According to DFT-r2SCAN, the B24CMg2 (110) surface [#118] (top layer a half-occupied layer of B, then 2 B) has a vacuum work function of 5.77 eV.

At the DFT-r2SCAN level, the (10-10) surface of V4Al23 [P63/mmc] (ending in V over 4 Al and 2 Al) shows a vacuum work function of 4.49 eV.

At the r2SCAN+rVV10 level, the (101) surface plane of tantalum telluride (TaTe2) [#12] (top layer Te, then Te, Ta, Te and Ta) shows a vacuum work function of 5.11 eV.

According to DFT-r2SCAN, the intermetallic ZrCu (001) surface [#8] (top layer 2 Zr, then 2 Cu) has a vacuum work function of 3.54 eV.

At the DFT-r2SCAN level, the O4RhSb (101) surface [#109] (top layer a half-occupied layer of Sb, then O) shows a vacuum work function of 5.13 eV.

According to DFT-r2SCAN, the (010) surface plane of titanium nickel carbide (Ti4NiC2) [#63] (top layer a half-occupied layer of Ti, then Ti) has a vacuum work function of 3.16 eV.

At the DFT-r2SCAN level, the half-Heusler BiNiSc (111) surface [#216] (top layer Bi, then Ni) shows a vacuum work function of 4.72 eV.

According to r2SCAN+rVV10, the (130) surface plane of calcium arsenide (Ca3As4) [#43] (top layer Ca (out of 3 Ca), then a half-occupied layer of As and 2 As) has a vacuum work function of 3.46 eV.

At the DFT-r2SCAN level, the (01-12) surface plane of strontium ruthenium oxide (SrRu3O12) [#161] (top layer O, then O) shows a vacuum work function of 6.19 eV.

According to DFT-r2SCAN, the S2Sc3Si (103) surface [#71] (top layer S2Sc3Si, then S2Sc3Si) has a vacuum work function of 3.42 eV.

At the DFT-r2SCAN level, the LaNPdSi (111) surface [#129] (top layer Si, then LaN) shows a vacuum work function of 3.21 eV.

At the DFT-r2SCAN level, the intermetallic Sr2Mg3Cu2 (001) surface [#12] (top layer Mg, then Cu) shows a vacuum work function of 3.25 eV.